Simulation summary

When RhCo3 [Cmmm] is calculated with rSCAN, the magnetic moment is 1.67 μB per atom. When an ultrathin sheet of nickel bromide (NiBr2) is calculated with PW91+U, the magnetic moment is 0.67 μB per atom.